Simulation summary

| crystal | space group | case | method | result |
|---|---|---|---|---|
| MoNi2Si2 | I4/mmm | - | SevenNet-l3i5 (machine-learned potential) | volume 12.8 Å³/atom |
| AgIn2AsSe2 | I-4m2 | - | WC | lowest optical phonon at the zone centre (negative if imaginary) 27.93 cm⁻¹ |
| Hf2FeN | P63/mmc | lattice fixed to that of Hf2GaN | rVV10 | calculated band gap 0.00 eV |
| Cd3Zn2Se4Te | R3m | - | Stillinger-Weber (force field) | lowest optical phonon at the zone centre (negative if imaginary) 36.36 cm⁻¹ |
| Ca2Zn6SiGe | Amm2 | - | GGA-PBEsol | energy of formation -0.34 eV/atom |
| Sr3MgO4 | Pm-3m | - | DFT-LDA | volume 14.9 Å³/atom |
| TaNbCo3Ni3 | Amm2 | - | GGA-PBEsol | density of states within about 0.2 eV of the Fermi level 0.726 states/eV per atom; spin polarisation near the Fermi level -22.23 %; shear modulus (Hill average) 114.2 GPa; Young's modulus (Hill average) 298.1 GPa; largest spin moment on one atom 0.209 μB; Poisson's ratio (Hill average) 0.305 |
| Sn4Ge2S3Te3 | P2/m | at 4.5 GPa | GGA-PBEsol | volume 24.2 Å³/atom |